{"formula": "pristine Ru(0001)", "case": "reaction Hf(MeCp)2Me(OMe) → Hf(MeCp)2(OMe)* + Me* (Hf(MeCp)2Me(OMe) = methoxo(methyl)bis(methylcyclopentadienyl)hafnium) at a full inhibitor layer of butanethiol (bound by BuSH → C4H9S* + ½ H2; 5.7 per nm²), less one molecule per cell,, in-plane cell area 1.57 nm²", "xc": "optB88-vdW//r²SCAN+rVV10", "remark": "not checked against measurements; a product has no bond to the surface, and might desorb", "reaction energy to the adsorbed products, relative to the separated reactants [eV]": 0.24}